Computed values

crystal & symmetry & functional & result \\
\hline
SrMg3Au2 & P6/mmm & r2SCAN & states at the Fermi level per eV per atom of its element (Sr 4d) 0.74; states at the Fermi level per eV per atom of its element (Au 5d) 0.043 \\
CuSbS & Pnma & r2SCAN & states at the Fermi level per eV per atom of its element (Cu 3d) 0.010; states at the Fermi level per eV per atom of its element (Sb 5s) 0.00; states at the Fermi level per eV per atom of its element (Sb 5p) 0.014; states at the Fermi level per eV per atom of its element (S 3p) 0.015 \\
LaRhAgGa2 & P4/nmm & r2SCAN & states at the Fermi level per eV per atom of its element (La 5d) 0.80; states at the Fermi level per eV per atom of its element (La 4f) 0.090; states at the Fermi level per eV per atom of its element (Rh 4d) 0.29; states at the Fermi level per eV per atom of its element (Ag 4d) 0.077; states at the Fermi level per eV per atom of its element (Ga 4s) 0.048; states at the Fermi level per eV per atom of its element (Ga 4p) 0.51 \\
Hf2IrCu & P2_1/m & r2SCAN & states at the Fermi level per eV per atom of its element (Hf 5d) 0.61; states at the Fermi level per eV per atom of its element (Ir 5d) 0.15; states at the Fermi level per eV per atom of its element (Cu 3d) 0.086 \\
Mn3O2F6 & Pc & r²SCAN+U & states at the Fermi level per eV per atom of its element (Mn 3d) 0.037; states at the Fermi level per eV per atom of its element (O 2p) 0.014; states at the Fermi level per eV per atom of its element (F 2p) 0.005 \\
NbMnRuSi & F-43m & r2SCAN & states at the Fermi level per eV per atom of its element (Nb 4d) 0.084; states at the Fermi level per eV per atom of its element (Mn 3d) 0.082; states at the Fermi level per eV per atom of its element (Ru 4d) 0.040; states at the Fermi level per eV per atom of its element (Si 3p) 0.004 \\
Rb4AuBr7 & C2/m & r²SCAN+rVV10 & states at the Fermi level per eV per atom of its element (Au 5d) 0.23; states at the Fermi level per eV per atom of its element (Br 4p) 0.070 \\
La2Ni4GaSn3 & P-4m2 & r2SCAN & states at the Fermi level per eV per atom of its element (Sn 5p) 0.46 \\
YMnFeP2 & I-4m2 & r2SCAN & states at the Fermi level per eV per atom of its element (Y 4d) 0.28; states at the Fermi level per eV per atom of its element (Mn 3d) 0.46; states at the Fermi level per eV per atom of its element (Fe 3d) 0.46; states at the Fermi level per eV per atom of its element (P 3p) 0.091 \\
Ca5La & P-62m & r2SCAN & states at the Fermi level per eV per atom of its element (Ca 3d) 0.54; states at the Fermi level per eV per atom of its element (La 5d) 1.16; states at the Fermi level per eV per atom of its element (La 4f) 0.053 \\
LaPt2AuSi & P4/nmm & r2SCAN & states at the Fermi level per eV per atom of its element (La 5d) 0.56; states at the Fermi level per eV per atom of its element (La 4f) 0.081; states at the Fermi level per eV per atom of its element (Pt 5d) 0.29; states at the Fermi level per eV per atom of its element (Au 5d) 0.11; states at the Fermi level per eV per atom of its element (Si 3p) 0.34 \\
Nb3Sb & Pm-3n & r2SCAN & states at the Fermi level per eV per atom of its element (Nb 4d) 0.41; states at the Fermi level per eV per atom of its element (Sb 5s) 0.006; states at the Fermi level per eV per atom of its element (Sb 5p) 0.025 \\
Nb2FePt9 & P4/mmm & r2SCAN & states at the Fermi level per eV per atom of its element (Nb 4d) 0.41; states at the Fermi level per eV per atom of its element (Fe 3d) 0.64; states at the Fermi level per eV per atom of its element (Pt 5d) 0.17 \\
C14 Laves phase DyMg2 & P63/mmc & r2SCAN & states at the Fermi level per eV per atom of its element (Dy 5d) 1.75 \\
La10Ge3P3 & P-62m & r2SCAN & states at the Fermi level per eV per atom of its element (La 5d) 1.23; states at the Fermi level per eV per atom of its element (La 4f) 0.11; states at the Fermi level per eV per atom of its element (Ge 4s) 0.015; states at the Fermi level per eV per atom of its element (Ge 4p) 0.26; states at the Fermi level per eV per atom of its element (P 3p) 0.091 \\
Pd6Au5Zn & Cmmm & r2SCAN & states at the Fermi level per eV per atom of its element (Pd 4d) 0.30; states at the Fermi level per eV per atom of its element (Au 5d) 0.16; states at the Fermi level per eV per atom of its element (Zn 3d) 0.004 \\